(10-10)-oriented Pb₃Sc₅ surface (P6₃/mcm, #193); DFT-PBEsol; surface energy γ: 1.26 J/m^2